Calculated properties

## lanthanum tantalate (No. 61), biaxially strained by +1.2% in the (001) plane
DD-r2SCANH results
theoretical band-gap energy: 5.00 eV

## Fe$_{5}$Co$_{4}$Si$_{3}$ (iron cobalt silicide) (No. 44)
optPBE-vdW results
electronic density of states near the Fermi level (within about 0.4 eV): 0.657 states/eV per atom
DOS spin polarization near E$_{F}$: -25.13 %
maximum local spin moment: 2.664 μ_B

## MgHgS$_{2}$ (magnesium mercury sulfide) (No. 156), at a pressure of 2 GPa
DFT (LDA) results
harmonic average of the effective mass of holes over crystal directions: 0.254 mₑ

## willemite-type zinc germanate, -1% [0001] uniaxial strain
rigid-ion Morse (force field) results
lowest optical-branch frequency at the BZ center (negative for an imaginary mode): 70.47 cm-1